First-principles data

the gas-phase reaction CH3CH2OH + SiCl(OSiH3)3 → HCl + Si(OSiH3)3(OCH2CH3) (second reactant: a molecular model of a chloride; surface modeled: silica) was studied in ωB97M-V//ωB97X-D3(BJ) (remark: not checked against measurements), where its reaction Gibbs free energy (T = 100 °C, p = 1 bar) equals -8.3 kJ mol⁻¹, its reaction Gibbs free energy (T = 200 °C, p = 1 bar) equals -4.6 kJ mol⁻¹, its reaction Gibbs free energy (T = 300 °C, p = 1 bar) equals -0.9 kJ mol⁻¹ and its reaction Gibbs free energy (T = 400 °C, p = 1 bar) equals 2.7 kJ mol⁻¹. Within rev-vdW-DF2//r²SCAN+rVV10, the reaction Al* + 3 F* + Hdmae(g) → Al vacancy + AlF2(dmae)(g) + HF(g) (dmae = 2-dimethylaminoethoxide) at a top Al atom (originally bonded to 6 F) on six-coordinate site of α-AlF3(01-12) (1.92 nm^2 surface supercell) (remark: r2SCAN+rVV10 missed its lab check on which materials etch) is found to have an overall energy of reaction per atom etched of 4.03 eV. A Cl atom (in Cl3Ti; bonded to Ti, and to Zr of the surface; Cl-Ti 2.38 Å, Cl-surface Zr 2.76 Å) of the adsorbed product of the step O-H* + TiCl4 → O-TiCl3* + HCl on hydroxylated (-111) surface of monoclinic ZrO2 with 4.5 bridging OH groups per nm² (coverage = 0.75/nm2) was studied in HSE06 ΔSCF on r²SCAN+rVV10 geometries (remark: its lab check passed, but had no case like this; the product may have lower forms), where its Cl 2p3/2 BE (vs. E_vac of the adsorbate-free surface, one-point calibration to experiment) equals 203.41 eV. Within LAK + Landauer transport, substitutional P on the Al site at the Σ5(210)[001] symmetric tilt grain boundary of CsCl-type RuAl (0.84 at/nm² of solute) (remark: the same calculation in r2SCAN missed its lab check on pure metals' clean boundaries; may not be converged) is found to have an additional specific resistance due to the solute of 0.2 fΩ m², a resistance-area product of 2.15 fΩ m², an average reflection probability R of 74.0 % and an area-normalised Landauer conductance, G/A of 0.3449 ×10¹⁵ S/m². Within r2SCAN, interstitial Fe in ordered Hf0.5Zr0.5O2 (space group P21, monoclinic) (ordered alloy) (remark: this charge state isn't settled) is found to have a shortest Fe–O separation, defect charge +2 of 1.91 angstrom and a shortest Fe–O separation, defect charge 0 of 1.89 angstrom. Within LAK on r²SCAN geometries, an O atom (bonded to 2 In and 1 Ga at 1.82 to 2.12 Å) in indium gallium oxide (amorphous, 2 In per 1 Ga) (quenched structure 3, no defects) (remark: such values missed their lab check; a learned potential made the glass) is found to have a C_Q (e²qQ/h) of ¹⁷O of 5.35 MHz. An O atom (bonded to 3 In; 3.98 Å from the defect) at interstitial H (charge +1; as a hydroxyl; nearest metals In at 2.5 Å, In at 2.5 Å, Ga at 2.5 Å, Ga at 2.5 Å and In at 2.9 Å) in a-InGaZnO (In:Ga:Zn = 2:1:1) was studied in LAK on r²SCAN geometries (remark: such values missed their lab check; a learned potential made the glass; the sign means little, as η is near 1), where its C_Q (e²qQ/h) of ¹⁷O equals -2.79 MHz. N on O's site next to Sc on Hf's site in monoclinic HfO2 (space group P21/c) (charge -1, spin 1/2, on the O site with 4 Hf at a mean 2.20 Å, about C1 symmetry, nucleus: Sc with 6 O at 2.02 to 2.24 Å and 1 N at 2.53 Å, part of the defect, 2.53 Å from the atom with the most spin) was studied in HSE06 (remark: transition-metal guests' couplings missed their lab check; this charge is never the stable one), where its A(⁴⁵Sc) principal value of smallest magnitude equals -4.06 MHz, its scandium-45 principal hyperfine parameter of second-largest magnitude equals -4.38 MHz, its eigenvalue of the hyperfine matrix A(⁴⁵Sc) with the largest absolute value equals 15.1 MHz and its ⁴⁵Sc contact hyperfine coupling due to core spin polarization equals -2.35 MHz.